{"compound": "monoclinic N4OSeSi4", "space_group": "Cm", "system": "N_i^{×}, 30-atom cell, μi = μi(pure element)", "method": "PBE+D3(BJ)", "remark": "doubtful: it includes the strain energy of another functional's geometry", "formation energy [eV]": 3.87}